{"formula": "(111) vacancy-ordered double perovskite Cl6Cs2Sn surface", "case": "6.0 Å thick film", "xc": "DFT-LDA", "remark": "doubtful: it includes the strain energy of another functional's geometry", "surface energy [J/m²]": 0.14}
{"formula": "(100) NiSi2 surface", "sg": "I4/mcm, No. 140", "case": "5.5 Å thick film", "xc": "GGA-PBE", "remark": "doubtful: it includes the strain energy of another functional's geometry", "surface energy [J/m²]": 1.14}
{"formula": "Ga", "sg": "Cmce", "case": "(010) surface, 15.5 Å film", "xc": "GGA-PBE", "surface energy [J/m²]": 0.82, "experiment": "Ga (Cmce): mean surface energy 0.77 J/m² (293 K)"}
{"formula": "(100) ε-Ag3Sn surface", "sg": "Pmmn, No. 59", "case": "4.9 Å thick film", "xc": "GGA-PBE", "surface energy [J/m²]": 0.59}
{"formula": "(11-20) WC-type MoN surface", "case": "7.1 Å thick film", "xc": "GGA-PBEsol", "surface energy [J/m²]": 2.31}
{"formula": "(10-10) MgO6Zn5 surface", "sg": "P31m, No. 157", "case": "4.9 Å thick film", "xc": "GGA-PBEsol", "surface energy [J/m²]": 1.09}
{"formula": "(001) pyrite-type RuTe2 surface", "case": "6.5 Å thick film", "xc": "GGA-PBE", "surface energy [J/m²]": 0.77}
{"formula": "(100) rutile O2Ti surface", "case": "11.6 Å thick film", "xc": "GGA-PBE", "surface energy [J/m²]": 0.63, "experiment": "O2Ti (rutile, P42/mnm): mean surface energy 2.2 J/m² (surface enthalpy)"}